Simulation summary

We ran HSE06 on the (100) surface of Pd4Au3Al [I4/mmm] (4.1 Å film) and found that its calculated bandgap is 0.00 eV. We ran SCAN+rVV10 on the (110) surface of Nb5S2 [I4/mmm] (4.7 Å film) and found that its calculated bandgap is 0.00 eV. When CaCuZnAl [R3m, No. 160] is calculated with HSE06, the calculated bandgap is 0.00 eV. We ran HSE06 on the epsilon-In2S3 (10-10) surface (7.6 Å thick layer) and found that its calculated bandgap is 2.52 eV. In the lab, bulk In2S3 (β, I41/amd) shows a band gap of 2.1 eV (indirect).